DFT results

1. rhodium trifluoride (RhF₃) [R3̄c, no. 167]: r²SCAN harmonic mean of the directional hole effective masses 2.766 m_e